Crystal & Space group & Theory & Calculated smallest direct gap [eV] \\
\hline
Si3GeC6 & Cm & HSE06 & 1.982 \\